Formula & Symmetry & System & Method & D(E) averaged from about 0.2 eV below to about 0.2 eV above E$_{F}$ [states/eV per atom] & E(ε) − E(0) [meV atom⁻¹] & Mean in-plane stress σ$_{∥}$ (positive = tensile) [GPa] \\
\hline
HfNb$_{2}$Si$_{4}$Ti & Pm & -0.75% (100) biaxial strain & DFT (PBEsol) & 0.476 & 2.097 & -2.710 \\